Calculated properties

Within evGW@r2SCAN, MgZn$_{2}$C$_{3}$N$_{6}$ (space group C2/m) is found to have a calculated energy band gap of 5.15 eV.

Ti$_{3}$Ta (space group Cmcm) was studied in DFT-HSE06, where its calculated energy band gap equals 0.00 eV. When Ti3Ta (phase not stated) is measured, the band gap is 0 eV (a metal, no gap).

Within DFT-r2SCAN, ordered Mg$_{0.25}$Zn$_{0.75}$Se$_{0.25}$Te$_{0.5}$S$_{0.25}$ (space group Pm) is found to have a calculated energy band gap of 0.85 eV.

Within DFT-HSE06, HfSiO$_{4}$ (space group F$\bar{4}$3m) (remark: doubtful: two programs disagree under PBEsol) is found to have a calculated energy band gap of 6.35 eV. Experiment gives HfSiO4 (amorphous) a band gap of 6.0 eV.

Within HSE12s, Cs2PbCl2At2 (space group I4/mmm) (at 3 GPa) is found to have a calculated energy band gap of 2.69 eV.

CaRuCdH$_{6}$ (space group Cm) (on the lattice of BaRuCdH6) was studied in DFT (LDA), where its calculated energy band gap equals 1.37 eV.

Ti$_{2}$S (space group P$\bar{3}$m1) was studied in PBEsol+DMFT, where its calculated energy band gap equals 0.00 eV. As measured, Ti2S (Pnnm) has a band gap of 0 eV (metallic, no gap).

ordered Sc$_{0.25}$In$_{0.25}$Al$_{0.5}$N (space group Cm) was studied in DFT-HSE06, where its calculated energy band gap equals 3.46 eV.

S (space group Cmcm) was studied in vdW-DF, where its calculated energy band gap equals 1.07 eV. When S (orthorhombic, Fddd) is measured, the band gap is 2.6 eV.

Within HSE12, A7 Sb (+1% biaxial strain in the (11-20) plane, other dimensions held) is found to have a calculated energy band gap of 0.00 eV. In the lab, unstrained Sb (amorphous) shows a band gap of 0.1 eV.

Within DFT-HSE06, Sr$_{2}$AsI (space group R$\bar{3}$m) is found to have a calculated energy band gap of 2.19 eV.

Within HSE06@PBE, rock-salt CsF (space group Fm-3m) (+1.6% uniaxial strain along [001]) is found to have a calculated energy band gap of 7.33 eV. Measurements on unstrained CsF (Fm-3m) find a band gap of 10.0 eV.